crystal; symmetry; theory; remark; N_v*K* (electrons, HSE06); HSE06 electron effective mass along the lightest direction [mₑ]; maximum eigenvalue of the electron effective mass tensor at the HSE06 level [mₑ]; smallest HSE06 direct gap between the first and second conduction bands near the band edge [eV]; assured HSE06 conduction-band complexity factor; assured DOS mass m_d* for electrons from HSE06 [mₑ]
Ho3TaO7; C2221; hybrid DFT (HSE06); without spin-orbit coupling; 1.1; 0.77; 3.15; 0.17; 1.1; 1.51